(101)-oriented tetragonal CaPd2Au4 surface (I4/mmm, #139), 12.7 Å film; r²SCAN+SOC; work function: 4.94 eV
(101)-oriented tetragonal YScSn surface (P4/nmm, #129), 7.7 Å film; r²SCAN; work function: 2.45 eV